Computed values

r²SCAN+rVV10//rev-vdW-DF2 predicts that the reaction Al(CH3)3F* → Al(CH3)3* + F* on Al/Ir-terminated IrAl(110) (remark: this method puts whole depositions too far uphill; a bond is so stretched that an adsorbate may be little more than its pieces) has a Δ_rE for separately adsorbed species of 1.04 eV.